Compound & Space group & Method & Remark & Net moment [μB per atom] \\
\hline
trigonal Li3GdSi2 & P-3m1, #164 & r2SCAN & - & 0.00 \\
rhombohedral PbAsO3Cl & R-3, #148 & HSE06+D3 & - & 0.00 \\
hexagonal AcCuSi & P-6m2, #187 & r2SCAN & - & 0.00 \\
tetragonal ZrTi2Ge & P4/mmm, #123 & r2SCAN & the magnetic order is undecided & 0.00 \\
trigonal CaMg2Al20 & P3m1, #156 & r2SCAN & - & 0.00 \\
rhombohedral MgTeO3 & R-3, #148 & HSE06+D3 & - & 0.00 \\
CsSr2Nb3O10 & P4/mmm & r2SCAN & - & 0.00 \\
Ba2H2Te & I4/mmm & r2SCAN & - & 0.00 \\
orthorhombic NbMo2Re & Immm, #71 & r2SCAN+rVV10 & - & 0.00 \\
rhombohedral TlTaF6 & R-3, #148 & r2SCAN & - & 0.00 \\
orthorhombic ZrNF & Pmmn, #59 & r2SCAN+D4 & - & 0.00 \\
SrZrGe2O7 & C2 & r2SCAN & - & 0.00 \\